First-principles data

SrYGa2 (Amm2) / PBEsol / formation energy: -0.5 eV atom⁻¹
MoNi3Al2 (P4/mmm) / PET-OMat-S (machine-learned potential) (remark: without LO-TO splitting) / top zone-centre optical mode: 314 1/cm